We ran HSE06 on an Al vacancy defect in aluminium nitride (charge 0, spin 3/2, about C3v symmetry, nucleus: N with 4 Al at 1.88 to 1.91 Å, 5.04 Å from the atom with the most spin, mean of 3 alike) and found that its isotropic ¹⁴N hyperfine coupling a is 0.73 MHz, its axial ¹⁴N hyperfine coupling b (A∥ = a + 2b) is 0.50 MHz, its quadrupole coupling eQVzz/h of ¹⁴N is 0.09 MHz, its net spin on the atom (in its Voronoi cell) is 0.024 electrons, its net s spin on the atom (in its PAW sphere) is 0.001 electrons and its net p spin on the atom (in its PAW sphere) is 0.018 electrons.
We ran PBE0-D3(BJ) on gaseous GeF4(PH3) and found that its Ge-F distance (centre to ligand) is 1.711 Å, its Ge-P distance (centre to ligand) is 2.717 Å, its intrinsic atomic orbital charge on the central Ge is 1.89 e and its Bader charge on the central Ge is 2.66 e.
We ran HSE06 on r2SCAN+rVV10 geometries on the monoclinic P21/c phase of HfO<sub>2</sub> with 1.56% uncompensated vacancies on the O sublattice (clamped to the polar phase's (111) plane at +2% biaxial strain, in its own lowest orientation, Hf32O63 cell) (remark: not checked against measurements) and found that its computed band gap (counting any defect levels) is 2.79 eV.
We ran r2SCAN on r2SCAN+rVV10 geometries on S-site-doped 2H-WS<sub>2</sub> (P63/mmc) with an atomic ratio P/(S + P) of 1.56% (5.7×10²⁰ cm⁻³) (bulk layered crystal, periodic array of neutral dopants, at the undoped r2SCAN+rVV10 lattice, no spin-orbit coupling) (remark: not checked against measurements) and found that its band velocity relative to the undoped band's (corrected for the array's band folding, at the Fermi surface) is 0.94, its spectral weight kept by the unfolded band (at the Fermi surface) is 81 %, its share of the band on P (at the Fermi surface) is 5.4 % and its share of the band on the replaced atom before doping (at the Fermi surface) is 0.5 %.
We ran RPBE//r2SCAN+rVV10 on the reaction Si(OH)(OtBu)3 → C12H27O4Si* + H* (by O-H scission; Si(OH)(OtBu)3 = tris(tert-butoxy)(hydroxy)silane) on bare molybdenum(110) (1.12 nm² cell) (remark: not checked against measurements) and found that its reaction energy (from the separated reactants to the adsorbed products, with the surface annealed) is -0.57 eV.
We ran rev-vdW-DF2 on the CH<sub>3</sub>OH* + Cl* → CH<sub>3</sub>O* + HCl* step on the (0001) surface of Co and found that its O-H distance in the transition state (breaking bond) is 1.99 Å, its H-Cl distance in the transition state (forming bond) is 1.33 Å, its magnitude of the transition state's imaginary frequency (rigid slab) is 179 cm-1, its net Bader charge on the adsorbate in the transition state is -0.60 e and its zero-point correction to the forward barrier is -0.15 eV.
We ran LAK on r2SCAN geometries on an O atom (bonded to 1 In and 3 Zn at 1.88 to 2.25 Å) in indium zinc oxide (amorphous, 1 In per 1 Zn) (defect-free, quenched sample 4) (remark: such values missed their lab check; a learned potential made the glass) and found that its quadrupole coupling C_Q of ¹⁷O is -1.89 MHz.
We ran r2SCAN+rVV10 on the reaction O-H* + Ru(acac)3 → O-Ru(acac)2* + Hacac (Ru(acac)3 = tris(acetylacetonato)ruthenium) at a full inhibitor layer of (dimethylamino)trimethylsilane (bound by SiMe3(NMe2) + H* → SiC3H9* + C2H7N; 0.7 per nm²) on methylated amorphous SiO<sub>2</sub> with 2.8 Si-CH<sub>3</sub>/nm² and 1.4 OH/nm² (model of SiOCH) (1.45 nm² cell) (remark: not checked against measurements; one patch of a glass that a learned potential made; the separated products may be too high; the slab may have a lower form) and found that its reaction energy (from the separated reactants to the separated products) is 1.35 eV.